When AgYS2O8 [No. 12] is calculated with revTPSS, the median energy of the optical transitions is 10.96 eV.

We ran MACE-MPA-0 (machine-learned potential) on Sb3AuO6 [P2/m] and found that its volume is 15.6 Å³/atom.

We ran r²SCAN on YPd2Zn [No. 51] (using the YNi2Zn cell parameters) and found that its density of states within about 0.2 eV of the Fermi level is 0.455 states/eV per atom.

When Ga5Bi2AsSb2 [No. 119] is calculated with r²SCAN, the volume is 28.8 Å³/atom.

When GeSe2 [I-42d] (-1.5% biaxial strain in the (110) plane, other dimensions held) is calculated with HSE06, the mean distance to the nearest neighbour is 2.363 Å, the shortest distance from Ge to its first shell of neighbours is 2.363 Å and the longest distance from Ge to its first shell of neighbours is 2.364 Å.

When HfH2S2 [C2/m] is calculated with LDA (remark: doubtful), the hole mass (harmonic mean over directions) is 0.356 m_e.

We ran r2SCAN+D3(BJ) on C2H7NS [No. 9] (at 1.5 gigapascals) and found that its electron effective mass is 1.31 m_e.

When L12 TiPt3 (+1% strain along [001], no Poisson relaxation) is calculated with LDA, the theoretical band gap is 0.00 eV.

We ran GGA-PBEsol on Lu2NiIrAl4 [No. 38] and found that its density of states within about 0.2 eV of the Fermi level is 0.538 states/eV per atom.

When NbSe2 [No. 194] ((0001) biaxial strain, ε = -2%) is calculated with v2-sregTM, the density of states within about 0.4 eV of the Fermi level is 0.592 states/eV per atom.

When W5SiN6 [No. 156] is calculated with MACE-MPA-0 (machine-learned potential), the shear modulus (Hill average) is 92.59 GPa, the Young's modulus (Hill average) is 246.0 GPa, the elastic constant C11 is 436.7 GPa, the elastic constant C12 is 242.7 GPa, the elastic constant C13 is 132.4 GPa and the elastic constant C33 is 324.8 GPa.

When Rb2CaPbBr6 [No. 225] is calculated with B3LYP, the volume is 41.5 Å³/atom.